MgCdPtO₄ (space group Imma); r2SCAN shifted to the HSE06 gap; calculated onset–gap separation (E_onset − E_gap): 0.70 eV; direct absorption edge (α = 10 μm⁻¹): 4.20 eV; α_dir(589 nm): 0.00 per μm; ideal solar cell efficiency for a 0.5 μm thick absorber with direct absorption only: 1.7 %